First-principles data

Task: estimate the LDA result for Ge-doped tetragonal Hf₀.₅Zr₀.₅O₂ (P42/nmc) with 25% of the cation sites substituted (cell and ions relaxed to zero stress, single Hf₁₂Zr₁₂Ge₈O₆₄ SQS cell) (remark: the same calculation in r2SCAN+rVV10 missed its lab check; the tetragonal cell is distorted, and is tetragonal only on average; the cell is held, and may deform if free; the atoms moved further after the cell was relaxed, which leaves some stress).
Answer: ⟨ε^S⟩, static relative permittivity 30.7, smallest eigenvalue of the static εr tensor at zero strain change 18.0, ε2^S (static, ε1^S ≤ ε2^S ≤ ε3^S, principal values) 32.3 and largest principal static relative permittivity ε^S 41.7

Q: What does r2SCAN+rVV10 give for the etch step I(g) → I (on the site's own Ge), with the surface's Ge-I parted (the first reaction of I• near the Ge-Si back bond of (*Si)GeI3) on Si(111), with one H on each top Si atom (1.15 nm² cell) (remark: without the halogen atom's spin-orbit coupling)?
A: The ZPE correction to ETS (referenced to separated reactants) is -0.01 eV, the zero-point energy contribution to the adsorption energy prior to reaction is 0.01 eV and the zero-point energy correction to the reaction energy, from separated reactants to product is 0.01 eV.

Task: estimate the RPBE ΔSCF on r2SCAN+rVV10 geometries result for an O atom (bonded to Mo, and to Al of the surface; one of 2 alike) of intact adsorbed MoO2Cl2 on bare NiAl(110) (coverage 1.08 per nm²) (remark: not checked against measurements).
Answer: O 1s core-level shift (CLS) from O bound to Mo in gas-phase MoO₂Cl₂ after conversion to the vacuum scale by adding the adsorbate-free surface's work function -3.66 eV

Task: estimate the optB88-vdW//rev-vdW-DF2 result for loss of one Cl atom from adsorbed AlHCl to the surface, forming AlH* and Cl*, on Al-terminated Al₃Ta(110) (remark: the same calculation in rev-vdW-DF2 missed its lab check; no saddle was found on the path; the top lies below the separated reactants or products).
Answer: barrier along the proposed path, relative to the adsorbed reactant 0.42 eV

Q: What does r2SCAN give for Ca on Zr's site next to interstitial H in monoclinic ZrO2 in P21/c (charge -1, C1 symmetry, local vibrational mode: the highest of 2, mainly a stretch of O-H) (remark: rough, as the stretch pulls hard on its neighbours)?
A: The Δω_harm (H→D at the defect) is -871.1 cm^-1, the harmonic isotopic frequency ratio ω_H/ωD (D substituted for the H atom of the defect) is 1.372 and the harmonic wavenumber shift Δν for ¹⁸O-for-¹⁶O substitution at one oxygen atom 0.99 Å from the defect's hydrogen is -11.0 cm^-1.

Task: estimate the optB88-vdW//r2SCAN+rVV10 result for SnCl4 adsorbed on H-passivated Ge(100)-2×1 with each dimer atom bonded to one H (surface cell area 1.28 nm²) (remark: not checked against measurements).
Answer: energy of molecular adsorption, with negative values meaning bound -0.53 eV

Task: estimate the LAK on r2SCAN geometries result for a Ga atom (neighbours O at 1.84, 1.87, 1.92, 2.07 and 2.09 Å; nearest metal Ga at 3.08 Å; 2.52 Å from the defect) at interstitial H (charge +1; as a hydroxyl; nearest metals Ga at 2.4 Å, Ga at 2.5 Å, Ga at 2.5 Å, Ga at 2.6 Å and Zn at 2.8 Å) in reduced-density amorphous InGaZnO₄ (ρ = 5.24 g cm⁻³) (remark: such values missed their lab check; a learned potential made the glass).
Answer: ⁷¹Ga quadrupolar coupling constant C_Q -19.4 MHz and quadrupolar asymmetry parameter ηQ 0.86

Task: estimate the CCSD(T)//PBE0-D3(BJ) result for the gas-phase reaction Zr(OMe)4 + NH3 → Zr(NH2)(OMe)3 + MeOH (remark: not checked against measurements).
Answer: reaction enthalpy change, ΔH_rxn (298 K) 78.1 kJ mol⁻¹

Q: What does r2SCAN on r2SCAN+rVV10 geometries give for a Cl atom (bonded to B, and to Ru of the surface) of intact adsorbed BCl3 on Ru(0001)-(2×2) with 0.25 ML of O in hcp sites (adsorbate coverage of 0.99 per nm²) (remark: at best metastable, as a reacted form is lower)?
A: The Cl Bader charge (ground state) is -0.59 e, the QTAIM charge of Cl in the presence of the core hole, including the hole's charge is -0.03 e and the increase in the adsorbate's Bader electron population with the core hole (an overestimate of the charge transfer) is 0.59.

Task: estimate the a collision-limit estimate on ωB97M-V//PBE0-D3(BJ) result for the gas-phase reaction Li(Me-amd) → Li + Me-amd (Me-amd: N,N'-dimethylacetamidinato) (remark: not checked against measurements).
Answer: maximum possible log10 k∞ at 200 °C, k∞ in s⁻¹ -24.2, maximum possible log10 k∞ at 300 °C, k∞ in s⁻¹ -17.1 and maximum possible log10 k∞ at 400 °C, k∞ in s⁻¹ -12.1

Q: What does RPBE at r2SCAN's lattice give for the aluminum–hydrogen complex (Al_Si–Hᵢ) in Si₂N₂O in Cmc2₁ (charge 0, C1 symmetry, local vibrational mode: the 2nd highest of 2, mostly of atoms other than the defect's H, in a phonon gap) (remark: its lab check passed, but had no case like this; may lie within the host's longitudinal optical band)?
A: The harmonic vibrational frequency is 791 cm^-1.

Q: What does PBEsol ΔSCF on r2SCAN geometries give for the silicon–oxygen complex (Si_In–Oᵢ) in bixbyite In₂O₃ in Ia3̄ (charge -1, on the In site with 6 O at 2.13 to 2.23 Å, atom: O with 3 In at 2.07 to 2.10 Å and 1 O at 2.68 Å, 3.1 Å from the defect) (remark: such values missed their lab check)?
A: The change in oxygen 1s binding energy from its perfect-crystal value is -1.03 eV.

Task: estimate the DD-RSH-CAM result for rhodium substituting for silicon (Rh_Si) in alpha-Si₃N₄ (6c Wyckoff site, 4 N neighbors, mean distance 1.74 Å) (remark: less sure for a partly filled d or f shell).
Answer: (+1/0) defect level above the top of the valence band 1.96 eV, donor ionization energy (+1/0) 5.29 eV, acceptor ionization energy (0/-1) 3.01 eV, (0/-1) defect level below the bottom of the conduction band 4.24 eV, (-1/-2) defect level above the top of the valence band 4.23 eV and (-1/-2) defect level below the bottom of the conduction band 3.02 eV

Task: estimate the rev-vdW-DF2 on r2SCAN+rVV10 geometries result for the reaction Ga-O + H2O → Ga-OH + H-O of one molecule with one Ga-O bond in Ga₂O₃ (amorphous) (on average for 3 bonds taken as representative) (remark: the same calculation in r2SCAN+rVV10 missed its lab check on reaction energies; a learned potential made the glass; the search is unsure in glasses with a metal; many such bonds gave no path; at some sites the attacked bond doesn't fully break).
Answer: ΔE_rxn (vs. free molecule + empty glass, negative = favourable) -0.08 eV

Task: estimate the transition-state theory with Eckart tunneling on r2SCAN-D4//ωB97X-D3(BJ) result for the gas-phase abstraction Ru(dmpd)2 + CH3 → Ru(CH3C(CH2)CHC(CH2)CH2)(dmpd) + CH4 (dmpd: 2,4-dimethylpentadienyl) (remark: not checked against measurements).
Answer: log₁₀ of the second-order rate constant (cm³ molecule⁻¹ s⁻¹) in the infinite-pressure limit at 100 °C -15.6, log₁₀ of the second-order rate constant (cm³ molecule⁻¹ s⁻¹) in the infinite-pressure limit at 200 °C -15.2, log₁₀ of the second-order rate constant (cm³ molecule⁻¹ s⁻¹) in the infinite-pressure limit at 300 °C -14.8 and log₁₀ of the second-order rate constant (cm³ molecule⁻¹ s⁻¹) in the infinite-pressure limit at 400 °C -14.5

Q: What does r2SCAN on r2SCAN+rVV10 geometries give for one HCl molecule in non-crystalline SiOCN with 11 atom % H (represented by Si₄₀O₄₀N₁₈C₁₀H₁₄) (at the minimum-energy site of one simulation cell, centre 2.7 Å from the closest atom of the guest-free glass, closest contact H···O = 1.74 Å) (remark: not checked against measurements; the glass is a bond-switching model; for the intact gas, which may also react with the glass)?
A: The gas insertion energy E_ins (w.r.t. the free gas, negative for binding) is -0.37 eV.

Q: What does r2SCAN-D4//ωB97X-D3(BJ) give for the splitting of a free WOCl molecule into neutral WO and Cl fragments (remark: not checked against measurements; a ground state's spin is unsure)?
A: The D_0 is 4.97 eV.

Q: What does ωB97M-V//ωB97X-D3(BJ) give for the gas-phase dissociation B(CH2SiMe3)Cl2⁺ → B(CH2SiMe3)Cl⁺ + Cl (remark: not checked against measurements)?
A: The dissociation energy (T = 0 K) is 1.73 eV.

Q: What does scalar-relativistic MP2 give for an isolated pair of neutral C and Kr atoms (lowest electronic state found, relative to the separate atoms) (remark: not checked against measurements)?
A: The pair interaction energy at an interatomic distance of 0.9 Å is 71.82 eV, the pair interaction energy at an interatomic distance of 1 Å is 44.72 eV, the pair interaction energy at an interatomic distance of 1.1 Å is 27.81 eV, the pair interaction energy at an interatomic distance of 1.2 Å is 17.38 eV, the pair interaction energy at an interatomic distance of 1.3 Å is 10.96 eV and the pair interaction energy at an interatomic distance of 1.4 Å is 6.995 eV.

Q: What does HSE06 on r2SCAN+rVV10 geometries give for brookite TiO2 with 1 Al for Ti and 1 Ta for Ti in 16 formula units (most stable of the configurations tested, unstressed, P1 space group) (remark: not checked against measurements; the brookite cell's phonons weren't tested)?
A: The theoretical band gap is 3.93 eV.

Task: estimate the HSE06 on r2SCAN+rVV10 geometries result for Y in place of Hf at the 180° domain wall on (100) in polar orthorhombic (Pca21) HfO2 (with the tetragonal pattern reversed and the polar layers in register, charge -1, defect at (0, 0, 0) of the non-polar parent's cell, one defect per 51 Å² of wall) (remark: not checked against measurements; uncorrected for its images' field, which can attract the wall).
Answer: defect binding energy at the domain wall, where positive values favour binding 0.137 eV and magnitude of ΔE between the domains on either side of the wall 0.004 eV

Q: What does CCSD(T)//PBE0-D3(BJ) give for the gas-phase reaction CoCp(C2H4)(CO) → CoCp(C2H4) + CO (remark: a large T1 diagnostic)?
A: The bond dissociation enthalpy, ΔH_298 is 160.9 kJ mol⁻¹.

Task: estimate the transition-state theory with Eckart tunneling on ωB97M-V//ωB97X-D3(BJ) result for the gas-phase reaction HF + Si(OCH3)(OSiH3)3 → CH3OH + SiF(OSiH3)3 (second reactant: a molecular model of a methoxy group; surface modeled: silica) (remark: not checked against measurements).
Answer: log₁₀ of the second-order rate constant (cm³ molecule⁻¹ s⁻¹) in the infinite-pressure limit at 100 °C -22.0, log₁₀ of the second-order rate constant (cm³ molecule⁻¹ s⁻¹) in the infinite-pressure limit at 200 °C -20.4, log₁₀ of the second-order rate constant (cm³ molecule⁻¹ s⁻¹) in the infinite-pressure limit at 300 °C -19.3 and log₁₀ of the second-order rate constant (cm³ molecule⁻¹ s⁻¹) in the infinite-pressure limit at 400 °C -18.5

Q: What does HSE06 give for Cl migration by the vacancy mechanism in MgO in Fm-3m (path: the lowest for long-range travel, on O's site, paired with a vacancy of O, charge +3) (remark: a rival form or path lies close; an unconfirmed saddle; not checked against measurements)?
A: The lowest principal component of the activation elastic dipole tensor, transition state minus the orientation average of the ground state (positive if the crystal expands) is -4.1 eV, the ΔP2 (ΔP1 ≤ ΔP2 ≤ ΔP3), principal values of the saddle-point elastic dipole minus the orientation-averaged ground-state dipole, positive = expansive is 2.1 eV and the ΔP_max, largest principal elastic dipole of the transition state after subtracting the orientation-averaged ground-state dipole (positive for dilatation of the crystal) is 17.1 eV.

Task: estimate the r2SCAN result for barium on a lattice site (Ba_C) in C in Fd3̄m (zero net charge).
Answer: minimum principal value of the onsite force-constant tensor Φii of the barium atom 30.2 eV/Å², intermediate principal value of the onsite force-constant tensor Φii of the barium atom 30.2 eV/Å² and Ba self-force constant along the stiffest principal axis 72.7 eV/Å²

Q: What does optB88-vdW//rev-vdW-DF2 give for SiI₃CH₃(a) → SiI₂CH₃(a) + I(a) on the Cu(111) facet (remark: the same calculation in rev-vdW-DF2 missed its lab check)?
A: The forward activation barrier from the adsorbed reactant is 0.08 eV and the ETS relative to the gas-phase reactant is -0.86 eV.

Q: What does RPBE ΔSCF on r2SCAN+rVV10 geometries give for a Cl atom (bonded to Mo, and to Ir of the surface; Cl-Mo 2.42 Å, Cl-surface Ir 2.44 Å) of intact adsorbed MoO2Cl2 on clean (111) surface of iridium (adsorbate coverage of 0.98 per nm²) (remark: not checked against measurements; partly dissociated, with a bond stretched by over 18%; at best metastable, as a reacted form is lower)?
A: The Cl 2p3/2 core-level shift (CLS) from Cl bound to Mo in gas-phase MoO₂Cl₂ after conversion to the vacuum scale by adding the adsorbate-free surface's work function is -2.54 eV.

Q: What does rev-vdW-DF2 give for Al(N(CH3)3) adsorbed on Al-terminated Al3Ti(110) (remark: this method missed its lab check)?
A: The formation energy w.r.t. Al(s) + CH₄(g) + NH₃(g) + H₂(g) is 1.77 eV.

Task: estimate the r2SCAN+rVV10 result for single Al atom on freestanding monolayer h-BN with one N vacancy (relaxed adsorption geometry, approach from above) (remark: this method missed its lab check).
Answer: out-of-plane position relative to the sheet center plane 1.88 Å

Q: What does r2SCAN give for Cl bound to the Ta vacancy in TaC in Fm3̄m (Cl coordinated by 5 Ta and 9 C, host C displaced from the lattice sites)?
A: The minimum Cl-Ta distance is 2.48 Å, the minimum Cl-C distance is 2.77 Å, the distance from Cl to the nearest ideal C lattice site (vacant) is 0.16 Å and the distance from Cl to the nearest Ta vacancy is 2.1 Å.

Task: estimate the HSE06 result for a Si vacancy near the HfO₂/Si(001) interface (0.3 Å into the Si from interface 1, the upper (001) face of Si against HfO2, at a site bonded to 2 O + 2 Si) (remark: one site in one model; one charge is only metastable; includes a wider rearrangement of the stack; not converged with the cell's size; this method missed its lab check; includes rebonding).
Answer: optical (vertical) transition level ε_opt(-3→-2) above the valence band edge of Si 1.19 eV, E_rel (q: -3 → -2, after the vertical transition) 0.38 eV and mass-weighted displacement ΔQ between charge states -2 and -3 14.7 amu^½ Å

Q: What does r2SCAN+rVV10 give for one H2O molecule in hydrogenated amorphous silicon-carbon alloy (a-SiC:H) with 42 at.% H (model composition Si₄₀C₄₄H₆₀) (single-cell bottleneck, ring: 9 Si + 9 C, centre to nearest atom of unperturbed glass: 1.56 Å, shortest contact: H–H 1.46 Å) (remark: not checked against measurements; the glass is a bond-switching model; a lower path may be missing)?
A: The gas permeation barrier, taken as the maximum insertion energy along the easiest path through the glass with respect to the free gas is 1.05 eV, the ETS − E_min for diffusion (TS: highest point of the easiest path through the glass, min: lowest-energy site) is 1.57 eV and the ΔZPE (permeation barrier) is 0.10 eV.